Computed values

fluorinated monoclinic HfO2(001), with 7.6 bridging F per nm², surface Hf atom (bonded to 4 O and 2 F, and to F of the adsorbate; 1.1 Å below the adsorbate-free surface's top heavy atom) beside intact adsorbed CF4, coverage 0.95 per nm²; PBEsol ΔSCF on r2SCAN+rVV10 geometries (remark: its lab check passed, but had no case like this; one of several forms of this termination; the surface is metastable, as it has a lower form; less sure for a transition metal in a compound); Hf 4f7/2 core-level shift with respect to the substrate line 0.23 eV